First-principles data

compound, system, method, remark, EBS − ET (broken-symmetry singlet vs triplet) [kJ mol⁻¹]
gaseous Ru(iPr-amd)2, "iPr-amd: N,N'-diisopropylacetamidinato", ωB97M-V//PBE0-D3(BJ), -, 38.6
gaseous [Mo(OEt)5]2, -, ωB97M-V//PBE0-D3(BJ), a ground state's spin is unsure, 0.1
gaseous CrCl4, -, PBE0-D3(BJ), -, 56.1
gaseous IrF3, -, ωB97M(2)//PBE0-D3(BJ), -, 34.2
gaseous MoHCl3(thf)2, thf: tetrahydrofuran, ωB97M(2)//PBE0-D3(BJ), -, 42.0
gaseous NiCl2(PH3), -, ωB97M-V//PBE0-D3(BJ), a ground state's spin is unsure, 32.3
gaseous [V(SH)4]2, -, ωB97M-V//PBE0-D3(BJ), a ground state's spin is unsure, 0.5
gaseous Ti(NMe2)2, -, r²SCAN-D4//PBE0-D3(BJ), -, 30.2